DFT results

compound & space group & case & functional & remark & result \\
\hline
cubic ScAl & Pm$\bar{3}$m & Al_Sc–V_Sc defect complex & DFT-PBEsol & the same calculation in r2SCAN missed its lab check on diffusion in compounds & effective defect formation energy in the stoichiometric compound at 300 °C 1.53 eV \\
pristine W(110) & - & bis(ethylbenzene)molybdenum adsorbed on a full inhibitor layer of acetylacetone (enol) (bound by Hacac → C5H7O2* + ½ H2; 2.7 per nm²), less one molecule per cell,, 1.48 nm² cell, gas at 10 Pa & transition-state theory on rev-vdW-DF2//r2SCAN+rVV10 & not checked against measurements; with estimated vibrations & log10(θ) at adsorption-desorption equilibrium for the intact molecule, 250 °C, reactions ignored -6.3 \\
aqueous CH2N5⁻ & - & singlet; ligand, in any protonation state: 5-aminotetrazolate & B3LYP-D4/C-PCM with 12 explicit outer waters & - & mean number of hydrogen bonds accepted from the solute by outer-shell water molecules 1.3; mean H-bond count with outer waters (solute as acceptor) 5.7 \\
amorphous InGaZnO$_4$ cooled from the melt at 270 K/ps & - & O atom (bonded to 1 In and 3 Zn; to 1 In and 2 Zn without the defect; 2.36 Å from the defect) at an O vacancy (charge +2; the missing O was bonded to 3 In and 1 Zn; nearest metals In at 1.8 Å, Zn at 2.2 Å, In at 2.4 Å, In at 2.6 Å and Zn at 3.3 Å) & LAK on r2SCAN geometries & such values missed their lab check; a learned potential made the glass; includes a lasting rearrangement of the glass & oxygen-17 quadrupolar coupling C_Q 1.92 MHz \\
gas-phase addition reaction of MoOCl$_4$ with N$_2$H$_4$ giving Mo(NH$_2$NH)(OH)Cl$_4$ & - & - & ωB97M-V//ωB97X-D3(BJ) & not checked against measurements & enthalpy change of the reaction at 298 K -22.8 kJ mol⁻¹; Gibbs free energy change for the reaction at 100 °C and 1 bar 42.2 kJ mol⁻¹; Gibbs free energy change for the reaction at 200 °C and 1 bar 59.4 kJ mol⁻¹; Gibbs free energy change for the reaction at 300 °C and 1 bar 76.3 kJ mol⁻¹; Gibbs free energy change for the reaction at 400 °C and 1 bar 92.9 kJ mol⁻¹ \\
solid Cu(C13H17N2)2 (C13H17N2 has SMILES CCN=C(C)C=C([N-]C)c1ccccc1) & - & molecular crystal, space group P-1, 2 formula units per primitive cell & rev-vdW-DF2 & this method missed its lab check on differences between like compounds; this functional's sublimation energies depend on the pseudopotentials & energy of sublimation in the static-lattice approximation 164.8 kJ mol⁻¹; approximate solid-to-gas enthalpy change at 298 K (static energy change − 2RT) 159.8 kJ mol⁻¹; negative of the intermolecular lattice energy 170.1 kJ mol⁻¹; ΔE$_{relax}$ (isolated molecule, crystal geometry → optimized geometry) -5.3 kJ mol⁻¹ \\
bare Mo(110) vs. a-HfO$_2$ (6.7 OH/nm²) & - & initial uptake of MoOF4 with no inhibitor, precursor at 10 Pa & transition-state theory on r2SCAN+rVV10 (no better than guessing on published processes) & this method missed its lab check on sticking probabilities; first steps on ideal surfaces, not a film's selectivity; one patch of a glass that a learned potential made; this approach missed its lab check on selectivity; uptake on HfO2 may be too high; uptake on Mo(110) may be too high & orders of magnitude by which uptake on Mo(110) is faster than on HfO$_2$ at 250 °C 0.0; orders of magnitude by which uptake on Mo(110) is faster than on HfO$_2$ at 400 °C 0.0; orders of magnitude by which uptake on Mo(110) is faster than on HfO$_2$ at 550 °C 0.0 \\
3C-SiC & F$\bar{4}$3m & $\mathrm{B_{Si}}$–$\mathrm{B_{C}}$ complex, in its lowest form at each charge & DFT (r2SCAN) & not checked against measurements & ε(0/-) − E$_v$ 1.08 eV; pressure coefficient of the (0/-1) transition level relative to the valence band maximum -7 meV/GPa; pressure coefficient of the (0/-1) transition level relative to the conduction band, as depth below the CBM 4 meV/GPa \\
MnCl2(10-14) & - & reaction Mn* + 2 Cl* + PMe3(g) → Mn vacancy + MnCl2(PMe3)(g) at a top Mn atom (originally bonded to 5 Cl), 1.58 nm² cell & ωB97M-V//r2SCAN+rVV10 & not checked against measurements & ΔE$_{rxn}$ per atom removed (overall reaction) 1.96 eV \\
bare Cu(111) vs. a-HfO$_2$ (6.7 OH/nm²) & - & initial uptake of Hf(NO3)4 with no inhibitor, precursor at 10 Pa & transition-state theory on optB88-vdW//r2SCAN+rVV10 (no better than guessing on published processes) & r2SCAN+rVV10 missed its lab check on sticking probabilities; first steps on ideal surfaces, not a film's selectivity; one patch of a glass that a learned potential made; this approach missed its lab check on selectivity; uptake on Cu(111) may be too high; uptake on HfO2 may be too high & orders of magnitude by which uptake on Cu(111) is faster than on HfO$_2$ at 150 °C 0.0; orders of magnitude by which uptake on Cu(111) is faster than on HfO$_2$ at 250 °C 0.0; orders of magnitude by which uptake on Cu(111) is faster than on HfO$_2$ at 350 °C 0.0 \\
amorphous oxide with a metal composition of In:Ga:Zn = 2:1:1 & - & O atom (bonded to 2 In and 1 Ga at 1.87 to 2.17 Å) (the higher in coupling of 2 such), defect-free, quenched sample 7 & HSE06 on r2SCAN geometries & such values missed their lab check; a learned potential made the glass & oxygen-17 quadrupolar coupling C_Q 5.36 MHz \\
reaction 2 Ni(iPr-dad)2(g) + 2 SiHCl3(g) → Ni2Si(s) + 2 iPr-dad(g) + SiCl4(g) + 2 CH3CHCH2(g) + 2 CH2CCH2(g) + 4 HCN(g) + 4 H2(g) + 2 HCl(g) & - & iPr-dad: 1,4-diisopropyl-1,4-diazabutadiene & ωB97M(2) with measured sublimation enthalpies and rev-vdW-DF2's formation energy of the solid & the same calculation in ωB97M-V missed its lab check & heat of reaction at 298 K (ΔH) 10.54 eV \\
the aqueous equilibrium H2P2O7²⁻ ⇌ HP2O7³⁻ + H⁺ & - & ligand, in any protonation state: pyrophosphate & LC-ωPBE-D3(BJ)/SMD//B3LYP-D4 with no outer waters and a literature proton hydration energy & the same calculation in ωB97M-V/SMD missed its lab check; the method's mean absolute error on like measurements is 3.8 log units & pK_a at 25 °C 12.5 \\
Mo-doped antipolar o-ZrO$_2$ (Pbca) with 12.5% Mo and 6.25% compensating vacancies, both as fractions of the cation sites & - & stress-free, one quasi-random Zr26Mo4O64 cell & DFT (LDA) & not checked against measurements & theoretical E$_g$ (counting any defect levels) 1.8 eV \\
reaction Mo(OAc)$_3$(g) + e⁻ → Mo(OAc)$_2$(g) + OAc⁻(g) & - & - & B2GP-PLYP-D3(BJ)//ωB97X-D3(BJ) & not checked against measurements & thermochemical reaction threshold ΔE(0 K) 1.00 eV \\
OsAl & Pm-3m & H trapped at a vacancy of Al & DFT (r2SCAN) & not checked against measurements; the lone vacancy reconstructs, with one Os atom moved from its own site to a site of Al & log₁₀(N$_{vac}$/N$_{host}$) for a trapped H fraction of 0.5 at T = 100 °C -12.2; log₁₀(N$_{vac}$/N$_{host}$) for a trapped H fraction of 0.5 at T = 400 °C -6.7; log₁₀(N$_{vac}$/N$_{host}$) for a trapped H fraction of 0.5 at T = 800 °C -4.2 \\
amorphous In-Ga oxide (In:Ga = 1:1) & - & In atom (bonded to 6 O at 2.13 to 2.58 Å), defect-free, quenched sample 3 & LAK on r2SCAN geometries & such values missed their lab check, which had only other elements; a learned potential made the glass & ¹¹⁵In quadrupolar coupling constant C_Q 248 MHz \\
cubic Cu & Fm$\bar{3}$m & W_Cu-H_i pair, 108-site supercell, 1.88 Å apart, sharing 4 host neighbours, H beside 5 Cu & DFT (r2SCAN) & - & closest H-Cu contact 1.83 angstrom \\
Si$_2$H$_6$ on O-terminated TiN(111), with 1 ML O in the next-layer N sites and 1/3 of the O atoms capped by H & - & coverage 1.08 per nm², intact & r2SCAN+rVV10 & an idealized termination & E$_{def}$,surf 0.01 eV; adsorbate strain energy (distortion/interaction analysis) 0.05 eV; adsorbate-slab interaction energy, excluding deformation energies -0.48 eV; nonlocal correlation contribution to the adsorption energy (dispersion) -0.28 eV \\
tetragonal IrO$_2$ & P4$_2$/mnm & migration of the F interstitial, at the highest saddle for diffusion in three dimensions, F next to 2 Ir and 4 O, host O displaced off the lattice sites & DFT (r2SCAN) & - & closest F-Ir contact 1.88 angstrom; closest F-O contact 2.04 angstrom; off-center displacement of F from the vacancy at the nearest ideal O site 0.99 angstrom; F jump distance 1.85 angstrom \\
aqueous-phase oxidation of Si(OH)F$_2$-SiH$_3$ (a model cluster for silicon) by HO$_2$⁻ at the Si-Si bond & - & 3 further explicit waters, etchant at 1 mol/L, multistep oxidation & ωB97M-V/SMD//B3LYP-D4 & this method missed its lab check; the change with temperature is unreliable & Gibbs free energy barrier at 80 °C (largest rise from the reactants or any preceding minimum) 35.8 kJ mol⁻¹; log10 of the per-bond transition state theory rate in s⁻¹ at 80 °C in 1 M etchant 7.6 \\
the gas-phase dissociation BMe2(NHtBu)⁺ → BMe(NHtBu)⁺ + CH3 & - & - & ωB97M-V//ωB97X-D3(BJ) & not checked against measurements & ΔE$_{diss}$(0 K) 1.19 eV \\
formation of trigonal bipyramidal [InCl$_3$(H$_2$O)$_2$] (singlet) from distorted octahedral [InCl$_3$(H$_2$O)$_3$] (singlet) in water & - & balanced by liquid water & PBE0-D3(BJ)/SMD//B3LYP-D4 with no outer waters & not checked against measurements & ΔG° at 25 °C -2.4 kJ mol⁻¹ \\
gas-phase ion-pair formation e⁻ + Mg(iPr-amd) → Mg⁺ + iPr-amd⁻ + e⁻ & - & iPr-amd: N,N'-diisopropylacetamidinato & r2SCAN-D4//ωB97X-D3(BJ) & not checked against measurements & thermochemical reaction threshold ΔE(0 K) 8.23 eV \\